First-principles data

Q: What does r2SCAN+rVV10//rev-vdW-DF2 give for CHOH on Cp-precovered Ir(111) (1.9 Cp/nm²) (surface cell area 1.61 nm²) (remark: the same calculation in rev-vdW-DF2 missed its lab check on clean surfaces; the layer has a lower arrangement that the search missed; the clean surface's cell may differ in width)?
A: The change in adsorption energy from the clean surface (positive if weaker) is 0.16 eV.

Q: What does rev-vdW-DF2 give for HCOOH(ads) on PhEt/Mo(321) (PhEt coverage 1.2 nm⁻²) (1.67 nm² cell, PhEt: ethylbenzene) (remark: this method missed its lab check on clean surfaces; the clean surface's cell may differ in width)?
A: The change in adsorption energy from the clean surface (positive if weaker) is -0.07 eV.

Task: estimate the optB88-vdW//rev-vdW-DF2 result for atomic N on acac-precovered Rh(111) (1.9 acac/nm²) (1.57 nm² cell, acac: acetylacetonate) (remark: the same calculation in rev-vdW-DF2 missed its lab check on clean surfaces; the clean surface's cell may differ in width).
Answer: change in adsorption energy from the clean surface (positive if weaker) -0.02 eV

Q: What does optB88-vdW//rev-vdW-DF2 give for OOH/Ru(0001) with 1.9 EtCp nm⁻² preadsorbed (surface cell area 1.59 nm²) (remark: the same calculation in rev-vdW-DF2 missed its lab check on clean surfaces; an adsorbed state may be short-lived; a bond is so stretched that an adsorbate may be little more than its pieces; includes a transfer of charge that depends on the cell, and is probably overstated; the clean surface's cell may differ in width)?
A: The change in adsorption energy from the clean surface (positive if weaker) is 0.01 eV.

Q: What does optB88-vdW//rev-vdW-DF2 give for SiH3N(CH3)2 adsorbed on the Si-terminated Mo3Si(110) surface pre-covered by 5.9 I nm⁻² (surface cell area 1.35 nm²) (remark: the same calculation in rev-vdW-DF2 missed its lab check on clean surfaces; it binds differently on the clean surface)?
A: The change in adsorption energy from the clean surface (positive if weaker) is 1.59 eV.